Simulation summary

Task: estimate the DFT-r2SCAN result for the (Sn(Ga) + H(i)) complex in gallium arsenide (GaAs) (charge 0, C3v symmetry, local vibrational mode: the highest of 2, mainly a stretch of Sn-H) (remark: the neighbours' giving way would lower it by roughly 2%).
Answer: 1D anharmonic fundamental frequency along this mode 1403 cm^-1, anharmonic first-overtone frequency 2757 cm^-1, anharmonically corrected fundamental band position after H-to-D exchange 1005 cm^-1, ν(H)/ν(D) (anharmonic) 1.395 and relative anharmonic shift from the harmonic wavenumber -3.4 %

Task: estimate the DFT-r2SCAN result for interstitial H next to interstitial O in diamond cubic Si (space group Fd-3m) (charge -1, Cs symmetry, local vibrational mode: the highest of 5, mainly a stretch of Si-H) (remark: the neighbours' giving way would lower it by roughly 2%).
Answer: 1D anharmonic fundamental frequency along this mode 1281 cm^-1, anharmonic first-overtone frequency 2470 cm^-1, anharmonically corrected fundamental band position after H-to-D exchange 936 cm^-1, ν(H)/ν(D) (anharmonic) 1.368 and relative anharmonic shift from the harmonic wavenumber -7.2 %